DFT results

F_O defect in a-In-Ga-Zn-O with a cation ratio of In:Ga:Zn = 2:3:1, in place of an O atom that had two Ga neighbors at 1.87 and 1.93 Å and one In neighbor at 2.18 Å by HISS (remark: a learned potential made the glass; not checked against measurements; one site in one model) → (+/-) thermodynamic transition level below the conduction band edge -0.91 eV